Computed values

Q: What does r2SCAN+rVV10 give for the reaction O-H* + O-AlBr2* → (O)2AlBr* + HBr (later ligand exchange; following O-H* + AlBr3 → O-AlBr2* + HBr; the grafted Al is bonded to one O and one OH of the surface) on amorphous SiO2 with 4.1 OH groups per square nanometer (lateral cell area of 1.45 nm²) (remark: this method missed its lab check on barriers; one patch of a glass that a learned potential made; other bonds change too)?
A: The reverse barrier from the adsorbed products is 0.40 eV and the overall kinetic barrier for reaction and desorption (largest cumulative climb between any state and a later one) is 1.85 eV.